Calculated properties

monoclinic Mg2HgZnTe4 [Pm, monoclinic] / AM05 / calculated widest gap near the Fermi level: 0.875 eV / calculated gap between filled and empty levels: 0.875 eV
TiPt4 [Imma] / GGA-PBEsol / lowest optical phonon at the zone centre (negative if imaginary): 54.06 cm⁻¹
ZrP2O6F2 [P-3m1], sheet, 2 layers / rev-vdW-DF2 / cleavage energy: 0.22 J/m2
tetragonal LaPtPdAl2 [P4/nmm, tetragonal], Al_{Pt}^×, 30 atoms/cell / HISS / density of states within about 0.4 eV of the Fermi level: 0.484 states/eV per atom
rhombohedral CrTi3TaC5 [R3m, rhombohedral], W_{Cr}, substituted fraction x = 1/4 / GGA-PBEsol / spin polarisation near the Fermi level: 19.00 %
B-type lutetium sesquioxide, (100) surface, 17.9 Å thick / HISS / ionization energy: 6.85 eV
LaY2Ga3N6 [C2] / SOGGA (remark: doubtful) / hole mass (harmonic mean over directions): 1.714 m_e
AlSb [P42/mnm], (001) surface, 10.9 Å film / GGA-PBEsol / ionization energy: 4.84 eV; vs observed: AlSb (phase not stated): ionisation energy = 5.22 eV (photothreshold)
orthorhombic YNiGa [Pnma, orthorhombic], (010) surface, 4.2 Å thick / GGA-PBEsol / work function: 3.17 eV
orthorhombic Mg2RhIn3 [Pmma, orthorhombic], H_{i}^×, supercell size: 24 atoms, reference: pure elements / MACE-MPA-0 (machine-learned potential) / defect formation energy: 0.94 eV
Na3AsS4 [Pmn21] / r²SCAN (remark: doubtful: two programs disagree under PBEsol) / extinction coefficient at 193 nm: 0.808
monoclinic Ti2CoIn [C2/m, monoclinic], (110) surface, 9.0 Å thick / WC / density of states within about 0.2 eV of the Fermi level: 0.892 states/eV per atom